Simulation summary

Task: estimate the r2SCAN result for trigonal LiNbO₃.
Answer: net magnetization 0.00 Bohr magnetons per atom

Task: estimate the vdW-DF-cx result for Ge2TeBr2 (R-3m).
Answer: net magnetization 0.00 Bohr magnetons per atom

Task: estimate the r2SCAN result for AlB2-type VB₂.
Answer: net magnetization 0.00 Bohr magnetons per atom

Q: What does r²SCAN+rVV10 give for GaTeF (Pnnm, No. 58)?
A: The net magnetization is 0.00 Bohr magnetons per atom.

Task: estimate the r2SCAN result for LiUSiO₅ (Cc, No. 9).
Answer: net magnetization 0.00 Bohr magnetons per atom

Task: estimate the r²SCAN+rVV10 result for Li2SiS3 (Cmc21).
Answer: net magnetization 0.00 Bohr magnetons per atom

Q: What does r2SCAN give for NaZn2InTe4 (Pmn21)?
A: The net magnetization is 0.00 Bohr magnetons per atom.

Task: estimate the r2SCAN result for ZrNb₂ON₄ (Cmcm, No. 63).
Answer: net magnetization 0.00 Bohr magnetons per atom

Q: What does r2SCAN give for BeCoF₆ (R3̄, No. 148)?
A: The net magnetization is 0.00 Bohr magnetons per atom.

Task: estimate the r2SCAN result for ThIrP (I4₁md, No. 109).
Answer: net magnetization 0.00 Bohr magnetons per atom

Task: estimate the r²SCAN+rVV10 result for Li₂MgI₄ (Pmn2₁, No. 31).
Answer: net magnetization 0.00 Bohr magnetons per atom

Q: What does r2SCAN give for LiMgN (R3̄m, No. 166)?
A: The net magnetization is 0.00 Bohr magnetons per atom.

Q: What does r²SCAN+rVV10 give for RbK2F7 (C2/m)?
A: The net magnetization is 0.00 Bohr magnetons per atom.

Task: estimate the PBE result for antiperovskite Cr₃PtN.
Answer: net magnetization 0.22 Bohr magnetons per atom

Q: What does r2SCAN give for NaLaCu₂As₂ (Pnnm, No. 58)?
A: The net magnetization is 0.00 Bohr magnetons per atom.

Task: estimate the r2SCAN result for Pd2Cu3Cd4In (R-3m).
Answer: net magnetization 0.00 Bohr magnetons per atom